Q: What does r2SCAN+U give for La3MoO7 (Pmn21)?
A: The volume is 15 Å³/atom.

Task: estimate the r2SCAN + SOC result for Zr₂TeS₃ (#12) (remark: The undoped crystal's own electrons and holes change the coefficient by 10 μV/K or more up to 10¹⁹ per cm³ at 300 K, up to 10²⁰ at 600 K and up to 10²⁰ at 900 K, and the second set's often at heavier doping and lower temperature too. Those values hang on the gap, and on giving electrons and holes the same relaxation time. r2SCAN usually makes a gap too narrow. HSE06 gives these bands a gap of 0.39 eV).
Answer: undoped conductivity over relaxation time (300 K) 0.62 ×10¹⁸ per Ω m s, undoped conductivity over relaxation time (600 K) 4.1 ×10¹⁸ per Ω m s and undoped conductivity over relaxation time (900 K) 9.0 ×10¹⁸ per Ω m s

Q: What does r2SCAN give for B-tantalum(V) oxide (#15) (temp. 600 K)?
A: The frequency below which heat is carried (50%) is 62 cm-1 and the frequency below which heat is carried (90%) is 320 cm-1.

Task: estimate the r2SCAN and r2SCAN+rVV10 result for Cs₂PdI₂Cl₄ (#139).
Answer: static dielectric constant 18